Within r²SCAN+U, CaFe12O19 in P63/mmc is found to have a volume per atom of 10.8 Å3/atom. Within r²SCAN, Au4TiLa2O2 in P-1 is found to have a volume per atom of 18.7 Å3/atom. Within r²SCAN, Sr4O3 in R-3m is found to have a volume per atom of 21.3 Å3/atom. Within r²SCAN, Zr2HfC in C222_1 is found to have a volume per atom of 18.8 Å3/atom. IrTi2O6 in P2_1/c was studied in r²SCAN+U, where its volume per atom equals 10.4 Å3/atom. Within r²SCAN, Ti3GaN4 in P-6m2 is found to have a volume per atom of 10.1 Å3/atom. Within r²SCAN, HfScLaO5 in P2_12_12_1 is found to have a volume per atom of 13.1 Å3/atom. Within r²SCAN+rVV10, Ag4ZrAs3 in Cmcm is found to have a volume per atom of 18.3 Å3/atom. Within r²SCAN, CsPt2In in C2/c is found to have a volume per atom of 25.8 Å3/atom. Within r²SCAN, SrY2ZnO5 in Pnma is found to have a volume per atom of 14.4 Å3/atom. Within r²SCAN, Li2Cu2O3 in P-1 is found to have a volume per atom of 9.6 Å3/atom. Mn3Ni2Be20Al5 in R3m was studied in r²SCAN, where its volume per atom equals 9.5 Å3/atom. Zn2FeEr in C2 was studied in r²SCAN, where its volume per atom equals 16.7 Å3/atom. Within r²SCAN+rVV10, Fr5Sr3PtBi3 in Pmn21 is found to have a volume per atom of 45.2 Å3/atom. Within r²SCAN, Sc4Ni2In3Si in Amm2 is found to have a volume per atom of 19.0 Å3/atom. AlMo3N5 in Cmc21 was studied in r²SCAN, where its volume per atom equals 10.2 Å3/atom. CaSi2Sb in P-1 (spin-restricted) was studied in r²SCAN, where its volume per atom equals 26.1 Å3/atom. Within r²SCAN+rVV10, GeSb2O7 in C222_1 is found to have a volume per atom of 10.8 Å3/atom. Within r²SCAN, Al2MgSiO6 in C2 is found to have a volume per atom of 9.7 Å3/atom. InCu3O6 in C2/m was studied in r²SCAN, where its volume per atom equals 11.4 Å3/atom. FeGeS2 in P2_1/m was studied in r²SCAN+rVV10, where its volume per atom equals 19.8 Å3/atom. Al2WTe4 in P21/m (no spin) was studied in r²SCAN+rVV10, where its volume per atom equals 32.9 Å3/atom. Within r²SCAN, La8MgCo6 in R-3 is found to have a volume per atom of 26.2 Å3/atom. Within GGA-PBEsol, Fe2Nb4Ge in Cmmm is found to have a volume per atom of 14.8 Å3/atom.